Y3AlC in Pm-3m, N substitutional on C, on 1 of 8 sublattice sites / LDA (remark: doubtful: it includes the strain energy of another functional's geometry) / substitution energy -3.60 eV
HgZnSe2 in P-4m2, Cl substitutional on Se, on 1 of 16 sublattice sites / HSE06 (remark: doubtful: it includes the strain energy of another functional's geometry) / substitution energy 0.58 eV
Fe2CoGe in F-43m, Ga substitutional on Co, on 1 of 8 sublattice sites / vdW-DF2 / substitution energy 1.60 eV
Chevrel-phase Mo3S4, O substitutional on S (4-fold site), on 1 of 16 sublattice sites / HSE06 (remark: doubtful: it includes the strain energy of another functional's geometry) / substitution energy -0.52 eV
α′-Ag3In in Pm-3m, Mn substituting for In, 1 in 8 / HSE06 (remark: doubtful) / substitution energy 0.05 eV
Ca3Pd4Sn2 in C2/m, Si substituting for Sn, 1 in 8 / PET-OMAD-S (machine-learned potential) / substitution energy 0.04 eV
cubic Laves phase TaCo2, Nb substitutional on Co, on 1 of 16 sublattice sites / r2SCAN / substitution energy 0.56 eV
HfZr3Al2C2 in P3m1, Ge substitutional on C (next to 6 Zr), on 1 of 8 sublattice sites / BEEF-vdW (remark: doubtful: it includes the strain energy of another functional's geometry) / substitution energy 3.19 eV